Calculated properties

| formula | space group | theory | remark | enthalpy of mixing ΔH_mix from the C2/m end members KBr2 and KI2 [meV per atom] |
|---|---|---|---|---|
| BrI3K2 | C2/m | PET-OMAD-S (machine-learned potential) | doubtful: the cell and its end members may not have kept one structure | 48.66 |